We ran DFT-r2SCAN on copper on the nickel site in Ni1 Ru1 Sc2 in No. 123 (1 in every 8 substituted) and found that its density of states within about 0.4 eV of the Fermi level is 0.431 states/eV per atom.
When Pd7SnP2Te2 in I4/mmm is calculated with AM05, the density of states within about 0.4 eV of the Fermi level is 0.395 states/eV per atom.
We ran DFT-HSE06 on Si substituting for C (site 2 of 2) in Zr5NbC6 in C2/m (1 in 18) and found that its density of states within about 0.4 eV of the Fermi level is 0.168 states/eV per atom.
We ran N12 on Zr substituting for Ti (next to 2 Ge, 2 Mo, 3 Si and 4 Ti) in Ti5Mo5Ge3Si3 in Cm (1 in 10) and found that its density of states within about 0.4 eV of the Fermi level is 0.615 states/eV per atom.
When silicon on the cobalt site in fct CoPt (1 in every 16 substituted) is calculated with DFT-r2SCAN, the density of states within about 0.4 eV of the Fermi level is 0.752 states/eV per atom, the spin polarisation near the Fermi level is -62.34 % and the largest spin moment on one atom is 2.232 μB.
When oxygen on the nitrogen site in Cd1 Co3 N1 in No. 221 (x_O = 25%) is calculated with optB88-vdW, the density of states within about 0.4 eV of the Fermi level is 1.003 states/eV per atom, the spin polarisation near the Fermi level is -46.59 %, the net spin moment of the cell is 12.44 μB and the largest spin moment on one atom is 1.085 μB.
When Hf4NbMoC4N2 in C2 is calculated with r2SCAN+SOC, the density of states within about 0.4 eV of the Fermi level is 0.328 states/eV per atom.
When HfTiGaC in P-3m1 is calculated with DFT-HSE06, the density of states within about 0.4 eV of the Fermi level is 0.269 states/eV per atom.